Calculated properties

Au₂In₂Se₃S in C2 was studied in r²SCAN+rVV10 and r²SCAN, where its strongest Raman line equals 159 cm-1, its strongest Raman line percent of area equals 26, its strongest Raman line efficiency equals 6500 ×10⁻⁹ per cm per sr, its total Raman efficiency equals 25000 ×10⁻⁹ per cm per sr and its mean electronic permittivity equals 7.97.
Within r²SCAN, Zr₂N₂Se in P6₃/mmc is found to have a strongest Raman line of 563 cm-1, a strongest Raman line percent of area of 34, a strongest Raman line efficiency of 2000 ×10⁻⁹ per cm per sr, a total Raman efficiency of 5800 ×10⁻⁹ per cm per sr and a mean electronic permittivity of 9.33.
zinc-blende BePo in F4̄3m was studied in r²SCAN, where its strongest Raman line equals 426 cm-1, its strongest Raman line percent of area equals 100, its strongest Raman line efficiency equals 3100 ×10⁻⁹ per cm per sr, its total Raman efficiency equals 3100 ×10⁻⁹ per cm per sr and its mean electronic permittivity equals 8.37.
Within r²SCAN, PtIn₆Ga₂O₈ in Fm3̄m is found to have a strongest Raman line of 254 cm-1, a strongest Raman line percent of area of 79, a strongest Raman line efficiency of 3900 ×10⁻⁹ per cm per sr, a total Raman efficiency of 5000 ×10⁻⁹ per cm per sr and a mean electronic permittivity of 6.63.